Compound  Space group  Theory  Result
monoclinic Ti₄Nb₅In₂  C2/m, monoclinic  DFT-r2SCAN  resistivity times mean free path along worst axis 29.6 ×10⁻¹⁶ Ω m²
tetragonal ordered RuGa₀.₂Al₀.₈  P4/mmm, tetragonal  DFT-r2SCAN  plasma frequency 7.27 eV; rms Fermi velocity 5.83 ×10⁵ m/s; resistivity times mean free path 6.20 ×10⁻¹⁶ Ω m²; lowest plasma frequency 6.89 eV; highest plasma frequency 7.45 eV; resistivity times mean free path along best axis 5.86 ×10⁻¹⁶ Ω m²
hexagonal Sc₄GeN₃  P6₃/mmc, hexagonal  DFT-r2SCAN  reflectance (450 nm) 34 %; reflectance (550 nm) 37 %; reflectance (633 nm) 44 %; reflectance (650 nm) 45 %
hexagonal Yb₂Fe₁₂P₇  P6̄, hexagonal  DFT-r2SCAN  states at Fermi level with spin-orbit coupling 0.69 per eV per atom
rhombohedral Ca₃CuZn₈  R3m, rhombohedral  DFT-r2SCAN  interband ε2 (0.5 eV) 113; interband ε2 (0.75 eV) 60; interband ε2 (1 eV) 49; interband ε2 (1.25 eV) 41; interband ε2 (1.5 eV) 27; interband ε2 (2 eV) 18
Ba3Ag2Sn9  Immm  DFT-r2SCAN  colour CIELAB (L*) 82; colour CIELAB (a*) 0.00; colour CIELAB (b*) 1; colour CIELAB (C*) 1
CuAl5Te8  P-42m  r2SCAN+rVV10  electrons per atom (filled shells, Cu 3d) 9.8; band centre from the valence band top (filled shells, Cu 3d) -1.75 eV; electrons per atom (filled shells, Al 3p) 1.8; electrons per atom (filled shells, Te 5s) 1.7; band centre from the valence band top (filled shells, Te 5s) -11.54 eV; electrons per atom (filled shells, Te 5p) 4.4
Sc3Ni8Pt  R3m  DFT-r2SCAN  calculated band gap with spin-orbit coupling 0.00 eV